Simulation summary

| crystal | space group | functional | average phonon frequency of the Mn atoms [cm-1] | average phonon frequency of the Sc atoms [cm-1] | average phonon frequency of the Al atoms [cm-1] | average phonon frequency of the S atoms [cm-1] |
|---|---|---|---|---|---|---|
| AlScMnS4 | Imma, orthorhombic | r²SCAN | 133 | 207 | 307 | 243 |